We ran PBEsol+D3 on magnesium tin nitride (Cm) (remark: doubtful: it includes the strain energy of another functional's geometry) and found that its E_f is -0.47 eV per atom.
When PbP₂O₆F₂ (P3̄) is calculated with SevenNet-0+D3(BJ) (machine-learned potential) (remark: doubtful: it relaxed to a cell whose proportions differ from the given one's by over 8%), the E_f is -1.98 eV per atom.
We ran PBEsol on ordered Ta₁.₅Nb₁.₅W (Imm2) and found that its E_f is -0.03 eV per atom.
When Hg₂CdTe₃ (P3̄m1) is calculated with PBEsol+D3(BJ), the E_f is -0.11 eV per atom.
When Hg4Zn4Se7Te (P3m1) is calculated with PET-OMat-S (machine-learned potential), the E_f is -0.40 eV per atom.
When Mo₂Cu₃Ni₃ (P6̄m2) is calculated with PBEsol, the E_f is 0.19 eV per atom.
We ran SevenNet-l3i5 (machine-learned potential) on Ag3HfBr7 (Cm) and found that its E_f is -0.90 eV per atom.
When TiTcNiAl (F-43m) is calculated with HSE06 (remark: doubtful: it includes the strain energy of another functional's geometry), the E_f is -0.68 eV per atom.
We ran r²SCAN+rVV10 on Cs₂Rb₂NiPdSe₄ (Pmm2) and found that its E_f is -1.00 eV per atom.
When silver gallium selenide (Aem2) is calculated with MACE-MPA-0 (machine-learned potential), the E_f is -0.43 eV per atom. In experiments on AgGaSe2 (I-42d), the formation enthalpy is -239.4 kJ/mol (298 K, EMF).
We ran optB88-vdW on ZnAs₂F₁₂ (P1̄) (remark: doubtful: it includes the strain energy of another functional's geometry) and found that its E_f is -2.21 eV per atom.
When Y3In3ZrTe8 (R-3m) is calculated with MS2 (remark: doubtful: it includes the strain energy of another functional's geometry), the E_f is -0.97 eV per atom.
We ran r²SCAN on Ba₂Mg₄CoPt (Amm2) (Amm2 ordering, 44% unlike pairs) and found that its E_f is -0.23 eV per atom.
When BaPdSe₃ (P6₃/mmc) is calculated with r²SCAN, the E_f is -1.06 eV per atom.
When MoCu (R3̄m) is calculated with PET-OMAD-S (machine-learned potential), the E_f is 0.33 eV per atom.
We ran LDA on RbKAuBr₄ (Pmmm) (remark: doubtful: it includes the strain energy of another functional's geometry) and found that its E_f is -1.30 eV per atom.
When Sr₂BiTaO₆ (Fm3̄m) is calculated with vdW-DF-cx (remark: doubtful: it includes the strain energy of another functional's geometry), the E_f is -2.61 eV per atom.
We ran HSE06 on Ca₄N₂Se (Cmcm) and found that its E_f is -1.16 eV per atom.
When Ta₃TiC₄ (Pm3̄m) is calculated with TM, the E_f is -0.81 eV per atom.
We ran HSE06 on ordered Mg₀.₈Cd₀.₂S₀.₈Te₀.₂ (I4/m) (remark: doubtful: it includes the strain energy of another functional's geometry) and found that its E_f is -1.21 eV per atom.
When C₆Al₂Cl₁₀N₂Se₄ (P1̄) is calculated with vdW-DF3-opt2 (remark: doubtful: it includes the strain energy of another functional's geometry), the E_f is -0.55 eV per atom.
When CoAu₃Al₄ (P3̄m1) is calculated with LDA, the E_f is -0.36 eV per atom.
When K₂LaYO₄ (P2/m) is calculated with revTPSS, the E_f is -2.71 eV per atom.
When Zr₃Fe₂Au (P4/mmm) is calculated with PET-OMat-S (machine-learned potential), the E_f is -0.32 eV per atom.
When TaSnSe₂ (P6₃/mmc) is calculated with AM05, the E_f is -0.65 eV per atom.
We ran TM on CsZnBiBr₆ (P3̄1c) (remark: doubtful: it includes the strain energy of another functional's geometry) and found that its E_f is -1.19 eV per atom.
We ran vdW-DF2 on IrCo₂Ni₂ (C2/m) and found that its E_f is 0.03 eV per atom.
We ran r²SCAN-L on MgZrPd₂ (I4mm) (remark: doubtful: it includes the strain energy of another functional's geometry) and found that its E_f is -0.62 eV per atom.
We ran SevenNet-0 (machine-learned potential) on OsSn₂ (Fmmm) and found that its E_f is 0.00 eV per atom.
We ran HSE06 on NbWMo₄ (Cmmm) and found that its E_f is -0.08 eV per atom.
When Rh₂FeSe₆ (C2/m) is calculated with r²SCAN (remark: doubtful: it includes the strain energy of another functional's geometry), the E_f is -0.41 eV per atom.
We ran SCAN on Y₃ZrRh₄ (P4/mmm) (remark: doubtful: it includes the strain energy of another functional's geometry) and found that its E_f is -0.94 eV per atom.